Calculated properties

orthorhombic antiperovskite Ca3AsN
functional: r2SCAN
avg. Bader vol. (Ca): 14.1 Å3
avg. Bader vol. (As): 44.8 Å3
avg. Bader vol. (N): 19.5 Å3

CaCuGa5 [P4/mmm]
functional: r2SCAN
ε_2 at 0.5 eV excluding the intraband (Drude) term: 76
ε_2 at 0.75 eV excluding the intraband (Drude) term: 51
ε_2 at 1 eV excluding the intraband (Drude) term: 43
ε_2 at 1.25 eV excluding the intraband (Drude) term: 41
ε_2 at 1.5 eV excluding the intraband (Drude) term: 36
ε_2 at 2 eV excluding the intraband (Drude) term: 30

C12H8N4Nd2O14 [C2/c]
functional: r2SCAN+rVV10
E_form: -1.14 eV/atom

hexagonal Rh3Sn [P63/mmc]
functional: r2SCAN
σ_abs/V for a small spherical nanoparticle in water at λ = 400–700 nm: 12 μm²/μm³
σ_abs/V for a small spherical nanoparticle in water at λ = 700–1350 nm: 3.0 μm²/μm³

NaAuGa3 [I4mm]
functional: r2SCAN
occupation n_5d per Au atom: 9.6
mean energy of the filled gold 5d states measured from the Fermi level: -5.06 eV
occupation n_4s per Ga atom: 1.2
mean energy of the filled gallium 4s states measured from the Fermi level: -6.25 eV
occupation n_4p per Ga atom: 2.2
mean energy of the filled gallium 4p states measured from the Fermi level: -3.45 eV

triclinic C19H17NS [P-1]
functional: r2SCAN+rVV10
absolute value of the nuclear quadrupole coupling constant of sulfur: 53.2 MHz
position of the highest-frequency peak in the sulfur NQR spectrum: 27.9 MHz

cubic ScNbRuRh [F-43m]
functional: r2SCAN
avg. Bader vol. (Sc): 9.6 Å3
avg. Bader vol. (Nb): 14.2 Å3
avg. Bader vol. (Ru): 20.5 Å3
avg. Bader vol. (Rh): 20.0 Å3

tetragonal Ni12CuSn3 [P4/mmm]
functional: r2SCAN+SOC
orbital moment of Cu for c-axis magnetisation: 0.004 μB
orbital moment per Cu atom (M ∥ a): 0.003 μB